DFT results

As measured, GeO2 (rutile, P42/mnm) has a band gap of 4.6 eV.
Task: estimate the PW91 result for hexagonal GeO2 in P6_3/mmc, #194.
Answer: calculated smallest direct gap 1.810 eV

Q: What does DFT-PBEsol give for hexagonal YNb in P-6m2, #187?
A: The lowest optical phonon at the zone centre (negative if imaginary) is 54.27 cm⁻¹.

In experiments on GaSb (F-43m), the Knoop hardness is 4.4 GPa, the longitudinal speed of sound is 4.26 km/s (298 K), the transverse speed of sound is 2.52 km/s and the Debye temperature is 266 K (zincblende, 300 K).
Q: What does MS2 give for GaSb (remark: doubtful: the result may have an error that comes from the set-up or the analysis)?
A: The Vickers hardness (empirical estimate) is 1.570 GPa, the longitudinal speed of sound in a polycrystal is 3.149 km/s, the transverse speed of sound in a polycrystal is 1.365 km/s and the elastic Debye temperature is 150.3 K.

As measured, Ni2In (B8_2, P63/mmc) at ambient pressure has a = 4.19, c = 5.16 Å.
Task: estimate the DFT-PBE result for hexagonal Ni2In in P63/mmc (at 10 GPa).
Answer: lattice constant a 4.235 Å, lattice constant c 5.135 Å, density 9.671 g/cm³, mean distance to the nearest neighbour 2.486 Å and mean distance from the In site to its 11 nearest neighbours 2.640 Å